Task: estimate the r2SCANh result for ZrTi7(CO3)16 in P-1.
Answer: formation energy -2.0 eV/atom

Task: estimate the r²SCAN result for TiV3C in Pnma.
Answer: formation energy -0.3 eV/atom

Task: estimate the r²SCAN result for Gd7YGa8O24 in Cm, #8.
Answer: formation energy -2.9 eV/atom

Task: estimate the r2SCAN+rVV10 result for Li2SrBi2 in P4/nmm, #129.
Answer: formation energy -0.8 eV/atom

Task: estimate the r2SCAN+rVV10 result for CaPb15Se16 in Im-3m, #229.
Answer: formation energy -0.8 eV/atom

Q: What does r2SCAN+U give for Al2WO6 in P-31m, #162?
A: The formation energy is -2.8 eV/atom.

Q: What does r²SCAN give for SrPo in P1, #1 (ISPIN = 1)?
A: The formation energy is -1.7 eV/atom.

Task: estimate the r²SCAN result for TiRhZn in P-3m1, #164.
Answer: formation energy -0.6 eV/atom